First-principles data

Calculations on a hydrogen vacancy defect in CdSO4·H2O [P21/c] (reduced coordinates (0.43, 0.07, 0.3), position 4e) with r2SCAN with HSE06 band edges yield a number of unpaired electrons (q = +1) of 0.00, a number of unpaired electrons (q = 0) of 1 and a number of unpaired electrons (q = -1) of 0.00.

Calculations on Ba5V5O14 [C2/m] with r2SCAN+U shifted to the HSE06 gap yield a RI at 589 nm of 0.97 and a Δn(589 nm) of 0.779.

Calculations on Ca2PtSb2 [C2/m] with r2SCAN+rVV10 yield a N(E_F) of 0.29 per eV per atom and a bare Sommerfeld coefficient of 3.45 mJ/(mol K²).

Calculations on ZnWO4 [P2/c] with r2SCAN yield an rms thermal displacement of Zn atoms parallel to c at 298 K of 0.075 angstrom, an rms vibrational amplitude of W in the b direction at 298 K of 0.059 angstrom and an rms thermal displacement of W atoms parallel to c at 298 K of 0.054 angstrom.

Calculations on the 193Ir Mössbauer spectrum of rutile iridium oxide with r2SCAN yield a nuclear quadrupole splitting of Ir of -2.32 mm/s, an electric field gradient V_zz at Ir of -13.9 ×10²¹ V/m² and an asymmetry parameter of the electric field gradient at Ir of 0.72.

Calculations on a gallium-on-sulfur antisite in silver gallium sulfide [Pna21] (4a (0.1, 0.14, 0.61), allowed μ_i giving the lowest defect ΔH_f) with r2SCAN with HSE06 band edges (remark: further charges may be stable) yield a formation energy E_f of the defect with charge +3 for a Fermi level at the top of the valence band of 0.37 eV and a formation energy E_f of the defect with charge +2 for a Fermi level at the top of the valence band of 1.11 eV.

Calculations on La5IrS4 [I4/mmm] with r2SCAN+rVV10 yield an electric field gradient V_zz at Ir of 25.4 ×10²¹ V/m², an asymmetry parameter of the electric field gradient at Ir of 0.00, an abs(C_Q) for Ir of 501 MHz and a highest Ir NQR frequency of 251 MHz.

With r2SCAN+rVV10 and r2SCAN, we obtain for BaCu2GeSe4 [P3121] a hole effective mass including the polaron correction of 0.84 m_e.

With r2SCAN + SOC, we obtain for Y4CoRh3 [P4/mmm] a MAE/V of -0.068 MJ/m³ and a magnetocrystalline energy of -0.067 meV per magnetic atom.

With r2SCAN + SOC, we obtain for holes in zinc sulfide [P63mc] a S at carrier concentration 1e+18 cm⁻³ and T = 600 K of 676 μV/K, a S at carrier concentration 1e+19 cm⁻³ and T = 600 K of 479 μV/K and a S at carrier concentration 1e+21 cm⁻³ and T = 600 K of 118 μV/K.

With r2SCAN+U shifted to the HSE06 gap, we obtain for Na2UV2O6 [C2/m] a linear absorption coefficient (direct transitions, 589 nm) of 3.4 per μm.

Calculations on holes in Ag2Ta4O11 [R-3c] with r2SCAN + SOC (remark: The holes are so heavy that they may hop rather than move in bands, which the calculation assumes) yield a S at carrier concentration 1e+21 cm⁻³ and T = 300 K of 158 μV/K.